First-principles data

## α-cristobalite SiO2(101) with 4.9 single silanols per nm², band of the skeletal bend at CH bonded to two C and Ir (mixed with the skeletal bend at Ir bonded to four C and O; the 3rd highest in wavenumber of 4 such; one mode per cell) at the reacting site after the step O-H* + Ir(MeCp)(chd) → O-Ir(chd)* + MeCpH (chd = 1,3-cyclohexadiene), 1.6 nm² cell
r2SCAN+rVV10 results
remark: such values missed their lab check in r2SCAN+rVV10; the product may have lower forms
harmonic wavenumber: 518 cm-1
harmonic wavenumber with D in place of H: 470 cm-1